Simulation summary

rhombohedral AlB6Zr2 (R-3m) | HSE06 (remark: doubtful: it includes the strain energy of another functional's geometry) | formation energy referenced to the P6/mmm phases of ZrB2 and AlB2 62.91 meV/atom
orthorhombic Ga3InPSb3 (Amm2) | r²SCAN (remark: without LO-TO splitting) | highest Γ-point phonon frequency 287 cm^-1
tetragonal Ag5MgSr (I-4m2), -1.5% uniaxial strain along [001] | r²SCAN | frequency of the lowest Γ-point optical mode (negative values denote imaginary frequencies) 66.44 cm^-1
monoclinic Ag3C3N3STe2 (Cm) | PET-MAD-S 1.6 (machine-learned potential) | formation energy 0.30 eV per atom
B20 GeRu (P2_13) | LDA | V/N 13.9 Å^3/atom
tetragonal Ag2AlZn5 (I4/mmm) | r²SCAN | room-temperature resistivity 8.2 uOhm cm
monoclinic CoHgMg2Zn2 (C2/m) | PET-OMat-S (machine-learned potential) | G_VRH 37.56 GPa | Hill-averaged Young's modulus 96.76 GPa | Poisson's ratio (Voigt–Reuss–Hill average) 0.288 | speed of sound (longitudinal, polycrystalline) 4.188 km s⁻¹ | shear sound speed (polycrystalline) 2.285 km s⁻¹ | elastic Debye temperature θD 295.8 K
rhombohedral AuIrS2 (R-3m) | optB88-vdW (remark: without LO-TO splitting) | highest Γ-point phonon frequency 438 cm^-1
RePt3 (I4/mmm) | MACE-MPA-0 (machine-learned potential) (remark: without LO-TO splitting) | highest Γ-point phonon frequency 165 cm^-1
monoclinic Cu2In2S3Se2Zn (Cm) | r²SCAN | ρ_calc 5.070 g cm⁻³ | mean NN distance 2.365 Å | lattice parameter a 20.64 Å | unit-cell parameter b 3.982 Å | lattice parameter c 5.597 Å | β angle of the conventional unit cell 105.6 degrees
hexagonal Ge3NbTi2 (P-6m2) | MACE-MPA-0 (machine-learned potential) | G_VRH 37.43 GPa | Hill-averaged Young's modulus 102.8 GPa | elastic stiffness c11 150.6 GPa | elastic stiffness c12 119.9 GPa | elastic stiffness c13 123.1 GPa | elastic stiffness c33 189.4 GPa
monoclinic Br3Te (Cm) | r²SCAN+D3(BJ) | V/N 34.4 Å^3/atom
trigonal AuLaMgP2 (P3m1) | r²SCAN | lattice parameter a 4.238 Å | lattice parameter c 6.976 Å | ρ_calc 6.459 g cm⁻³ | mean NN distance 2.640 Å
orthorhombic Al2RhRu2Ti (Cmmm) | HSE06 | formation energy -1.10 eV per atom
B4AsP3 (Cm) | GGA-PBEsol | effective mass of electrons 0.34 m_e
rhombohedral AgLuSSe (R-3m), -3% biaxial strain in the (11-20) plane | HSE06 | calculated Eg 2.27 eV
rhombohedral B6Nb2Ta (R-3m) | GGA-PBEsol | formation energy -0.77 eV per atom
trigonal Se4Te4WZr3 (P3m1), on the lattice of WMo3Se4Te4 | SCAN+rVV10 | electronic density of states near the Fermi level (within about 0.4 eV) 0.589 states/eV per atom
BaPb3Sb2O (I4mm) | GGA-PBEsol | V/N 29.2 Å^3/atom
tetragonal InV2 (I4/mmm), +1.5% uniaxial strain along [001] | vdW-DF-cx | electronic density of states near the Fermi level (within about 0.2 eV) 0.708 states/eV per atom | mean Fermi speed 3.498 10⁵ m/s | total energy per atom referenced to zero strain 1.810 meV/atom | uniaxial normal stress (compression negative) 2.479 GPa
monoclinic GaInO8V2 (C2/m) | PET-OMAD-S (machine-learned potential) | V/N 12.5 Å^3/atom
orthorhombic ordered Sc0.25Al0.75N (Amm2), at 5 GPa | ωB97X | calculated Eg 9.22 eV
ZnInAlS4 (I-4) | PET-OMAD-S (machine-learned potential) | G_VRH 25.06 GPa | Hill-averaged Young's modulus 62.67 GPa | elastic stiffness c11 61.24 GPa | elastic stiffness c12 36.64 GPa | elastic stiffness c13 29.39 GPa | elastic stiffness c33 63.41 GPa
monoclinic Au2Rb2Se4Th (C2/m) | r²SCANh | calculated Eg 1.76 eV